Calculated properties

CdAsSe<sub>3</sub> in R-3, #148 by r2SCAN+D3(BJ) -> reciprocal of the direction-averaged inverse hole effective mass 0.929 m_e, modulus of rigidity (Hill average) 15.80 GPa, E<sub>Hill</sub> 39.88 GPa, single-crystal elastic constant C11 80.44 GPa, single-crystal elastic constant C12 28.31 GPa, single-crystal elastic constant C13 10.33 GPa
1T-SnSe<sub>2</sub>, ultrathin sheet, 3 ML by r2SCAN -> computed E<sub>g</sub> 0.93 eV; vs measured: bulk SnSe2 (P-3m1): band gap = 1.02 eV
ordered In<sub>0.4</sub>Ga<sub>0.4</sub>Al<sub>0.2</sub>As in Cm, #8, tin substituting for indium (site 1 of 2), 1 out of 6 by RPBE (remark: doubtful: it includes the strain energy of another functional's geometry) -> substitution energy 0.75 eV
HfSi in P6<sub>3</sub>/mmc, #194, (10-10) slab, 9.7 Å thick film by PET-OMat-S (machine-learned potential) -> specific surface energy 1.29 J/m2
Li3Cl2Br in I4/mmm by PBEsol+D3(BJ) -> incompressibility 37 GPa
ordered W<sub>0.5</sub>Mo<sub>0.5</sub>Se<sub>1.5</sub>Te<sub>0.5</sub> in P3m1, #156, neutral vacancy on the selenium sublattice (site 3 of 3), 24-atom host supercell, chemical potentials taken from the elemental phases by PBEsol (remark: doubtful: it includes the strain energy of another functional's geometry) -> formation enthalpy 3.32 eV
tetragonal BiOI in P4/nmm, #129, ultrathin sheet, 2 ML by LDA -> reciprocal of the direction-averaged inverse hole effective mass 0.498 m_e
GaAl<sub>5</sub>N<sub>6</sub> in Cm, #8, carbon substituting for nitrogen (site 2 of 6), 1 out of 18 by HSE06 -> computed largest spacing between adjacent energy levels near the Fermi level 3.004 eV, net spin magnetization integrated over the cell 1 μB, highest spin moment of any atom 0.371 μB
β-GaSe, ultrathin sheet, 4 ML by LDA -> cleaving energy 0.14 J/m2
Cd2SSe in P3m1, (11-20) surface, 4.2 Å film by AM05 -> computed E<sub>g</sub> 2.52 eV
ZnSiN<sub>2</sub> in R3m, #160, oxygen substituting for nitrogen (next to 3 Si and 1 Zn), 1 out of 14 by r2SCAN (remark: doubtful) -> net spin magnetization integrated over the cell 0.435 μB, highest spin moment of any atom 0.014 μB
Mg<sub>2</sub>HfSnO<sub>6</sub> in R3, #146 by HSE03 -> computed E<sub>g</sub> 5.36 eV